crystal; symmetry; case; theory; mean atomic volume [Å³ per atom]
Ru₃Ir₅; #38; +2.4% biaxial strain in the (001) plane; PET-OMat-S (machine-learned potential); 15
Si₂CGe; #31; -0.75% biaxial strain in the (001) plane; TPSS; 15